Simulation summary

## HfS₂, P-3m1 phase, with 2.08% of S replaced by Br (6.2 × 10^20 cm^-3), ordered uncharged dopants in a bulk layered crystal, r2SCAN+rVV10-optimized lattice of the undoped material, spin-orbit effects ignored
TASK on r2SCAN+rVV10 geometries results
remark: not checked against measurements
rms electron–impurity matrix element times supercell volume at momentum transfer 1.00 Å⁻¹, 0.00 eV from the band edge: 32 eV Å³

## amorphous In-Ga-Zn oxide (In:Ga:Zn = 2:1:3), In atom (bonded to 5 O; 2.58 Å from the defect) at an O vacancy (charge +2; the missing O was bonded to 2 In and 2 Zn; nearest metals Zn at 1.8 Å, In at 2.6 Å, Zn at 2.6 Å, In at 2.7 Å and In at 3.4 Å)
HSE06 on r2SCAN geometries results
remark: such values missed their lab check, which had only other elements; a learned potential made the glass; includes a lasting rearrangement of the glass
nuclear quadrupole interaction constant C_Q(¹¹⁵In): 296 MHz